{"formula": "bare α-quartz SiO2(0001), closed by siloxane bridges", "case": "etch step (*O)2SiF2 + HF(g) + H2O(g) → (*O)SiF3 + *OH + H2O(g) (HF breaking the Si-O back bond, with H2O as the proton's relay; once the site has reacted with 2 HF), 1.44 nm² cell", "xc": "transition-state theory on HSE06-D3(BJ)//r²SCAN+rVV10", "remark": "r2SCAN+rVV10 missed its lab check on barriers; the products lie above the transition state", "log10 of the rate constant in s⁻¹ for reaction from the adsorbed state at 25 °C": 3.4, "log10 of the rate constant in s⁻¹ for reaction from the adsorbed state at 250 °C": 6.2, "log10 of the rate constant in s⁻¹ for reaction from the adsorbed state at 600 °C": 7.6}
{"formula": "amorphous Si3N4 with 4.3 NH2 and 4.3 NH per nm²", "case": "etch step (*N)2SiF2 + HF(g) + H2O(g) → (*N)SiF3 + *NH + H2O(g) (HF breaking the Si-N back bond, with H2O as the proton's relay; once the site has reacted with 1 HF), at the Si that starts bonded to F at 1.59, F at 1.61, N at 1.73 and N at 1.75 Å, whose 1.73 Å bond breaks, 1.16 nm² cell", "xc": "transition-state theory on RPBE//r²SCAN+rVV10", "remark": "r2SCAN+rVV10 missed its lab check on barriers; a proton is already shared or passed in the adsorbed state; its edge-sharing tetrahedra may be unusually reactive; one patch of a glass that a learned potential made; one site of one small amorphous model; the surface is metastable, as it has a lower form", "log10 of the rate constant in s⁻¹ for reaction from the adsorbed state at 25 °C": -14.7, "log10 of the rate constant in s⁻¹ for reaction from the adsorbed state at 250 °C": -3.3, "log10 of the rate constant in s⁻¹ for reaction from the adsorbed state at 600 °C": 2.7}